Computed values

crystal  symmetry  functional  hull distance [meV per atom]  density [g/cm3]  formation energy with SOC [eV atom⁻¹]
Tl2CuNiCl6  I4/mmm  r2SCAN+U  39  5.29  -0.943